formula; symmetry; system; functional; result
rhombohedral PbSn; R3̄m; ε_biax = -1.5% in the (101̄0) plane; DFT-LDA; volume per atom 27.1 Å3/atom
cubic ZrO₂; -; -; PW91; hole effective mass (harmonic mean over directions) 0.713 mₑ